Computed values

Formula & Symmetry & Theory & Remark & min. optical phonon freq. at Γ (imag. as negative) [cm-1] \\
\hline
Ta$_{2}$WMo$_{2}$ & Fmmm & PET-OMAD-S (machine-learned potential) & - & 65.49 \\
CoCuAl & F$\bar{4}$3m & SevenNet-l3i5 (machine-learned potential) & - & 244.9 \\
Ge2BiSbTe5 & Cm & DFT (PBE) & - & -53.34 \\
Mo$_{2}$Se$_{3}$Te & Pmc2$_{1}$ & PET-MAD-S 1.6+D3(BJ) (machine-learned potential) & - & 24.86 \\
Ge$_{5}$STe$_{4}$ & Cm & PET-MAD-S 1.6 (machine-learned potential) & - & 40.95 \\
GeSb$_{2}$Se$_{2}$Te$_{2}$ & R$\bar{3}$m & MACE-MPA-0 (machine-learned potential) & - & 18.35 \\
Ge3C & P3m1 & DFT-LDA & - & 64.25 \\
MnCoB4 & Pmm2 & MACE-MPA-0 (machine-learned potential) & doubtful: it relaxed to a cell whose proportions differ from the given one's by over 8% & 216.9 \\
Hg$_{5}$Se$_{4}$Te & I$\bar{4}$m2 & DFT (PBEsol) & - & 16.52 \\
Co$_{2}$FeAl & P4/mmm & DFT (PBE) & - & 204.0 \\
β-tin(IV) nitride & P6$_{3}$/m & PET-OMAD-S (machine-learned potential) & - & -267.3 \\
TiVO4 & Pc & MACE-MPA-0 (machine-learned potential) & - & 74.01 \\
Nb$_{2}$VSi$_{6}$ & C222 & PET-OMat-S (machine-learned potential) & - & 146.8 \\
monoclinic Rh4SrBaGe4 & C2/m, no. 12 & DFT (PBEsol) & - & 64.94 \\
HfSiC2 & P3m1 & SevenNet-0 (machine-learned potential) & - & 156.4 \\
Ti$_{2}$WGe$_{6}$ & C222 & DFT (PBEsol) & - & 92.16 \\
Bi$_{2}$Sb$_{2}$Se$_{3}$Te$_{3}$ & C2/m & MACE-MPA-0 (machine-learned potential) & - & 33.15 \\
AuInSe$_{2}$ & R3m & PBE+D3(BJ) & - & 22.13 \\
Cd$_{3}$Zn$_{2}$S$_{2}$Se$_{3}$ & Cm & PET-OMAD-S (machine-learned potential) & - & 39.26 \\
Se$_{2}$SiO$_{6}$ & P2$_{1}$/c & SevenNet-l3i5 (machine-learned potential) & - & 77.99 \\
In$_{3}$Ga$_{2}$P$_{3}$As$_{2}$ & Imm2 & PET-MAD-S 1.6 (machine-learned potential) & - & 47.43 \\
AuIn$_{4}$ & C2/m & PET-OMat-S (machine-learned potential) & - & 27.83 \\
Bi$_{2}$Sb$_{2}$S$_{3}$Te$_{3}$ & C2/m & optB88-vdW & - & -61.99 \\
Li$_{2}$Sr$_{2}$CTe & Pmn2$_{1}$ & MACE-MPA-0 (machine-learned potential) & doubtful: it relaxed to a cell whose proportions differ from the given one's by over 8% & 43.88 \\